{"formula": "tetragonal LaVO4", "sg": "I41/amd", "case": "+1.5% biaxial strain in the (001) plane", "xc": "GGA-PBEsol", "theoretical lowest direct band-gap energy E_dir [eV]": 3.057}
{"formula": "orthorhombic HgPb2ZnSeTe3", "sg": "Pmm2", "xc": "B1WC", "theoretical lowest direct band-gap energy E_dir [eV]": 1.003}
{"formula": "Mg4CdZnS6", "sg": "P2/m", "case": "at 8 GPa", "xc": "DD-RSH-CAM", "theoretical lowest direct band-gap energy E_dir [eV]": 3.422}
{"formula": "triclinic C7H3ClN2O2", "sg": "P-1", "case": "+1.6% uniaxial strain along [010]", "xc": "DD-RSH-CAM", "theoretical lowest direct band-gap energy E_dir [eV]": 5.764}
{"formula": "triclinic C16H14IN3S2", "sg": "P1", "case": "at 4.5 GPa", "xc": "B1WC", "theoretical lowest direct band-gap energy E_dir [eV]": 3.523}
{"formula": "orthorhombic Ga2Al3PAs4", "sg": "Imm2", "case": "on the lattice of In2Al3PAs4", "xc": "evGW0@PBEsol", "theoretical lowest direct band-gap energy E_dir [eV]": 1.634}
{"formula": "tetragonal CuGa2PS2", "sg": "I-4m2", "case": "+1.5% uniaxial strain along [001]", "xc": "sX-LDA", "theoretical lowest direct band-gap energy E_dir [eV]": 1.548}
{"formula": "triclinic C4H4N2O3", "sg": "P-1", "xc": "HSE06+D3", "theoretical lowest direct band-gap energy E_dir [eV]": 3.888}
{"formula": "monoclinic CaTe2O5", "sg": "C2/c", "xc": "r²SCANh", "theoretical lowest direct band-gap energy E_dir [eV]": 4.346}
{"formula": "monoclinic Mg4ZnCdO6", "sg": "C2", "case": "+2% uniaxial strain along [010]", "xc": "PBEsol+D3(BJ)", "theoretical lowest direct band-gap energy E_dir [eV]": 2.316}
{"formula": "cubic Rb2MgCdF6", "sg": "Fm-3m", "case": "+2% biaxial strain in the (001) plane, other dimensions held", "xc": "rSCAN", "theoretical lowest direct band-gap energy E_dir [eV]": 5.669}
{"formula": "NaInHfF6", "sg": "P312", "case": "+1% biaxial strain in the (10-10) plane", "xc": "HSE", "theoretical lowest direct band-gap energy E_dir [eV]": 5.623, "E_strained − E_unstrained [meV/atom]": 0.061, "average in-plane stress (σ_xx + σ_yy)/2 (tensile > 0) [GPa]": 0.273}